First-principles data

RhFeSe4 (#14) / r2SCAN meta-GGA / resistivity–mean free path product along the worst axis: 85.4 ×10⁻¹⁶ Ω m²
Cd3Lu (#63) / r2SCAN meta-GGA / shear modulus μ: 32.2 GPa / elastic modulus: 83.1 GPa / ν: 0.29 / crystal density: 9.47 g/cm^3 / bulk modulus: 65.7 GPa / Ranganathan–Ostoja-Starzewski anisotropy index: 0.56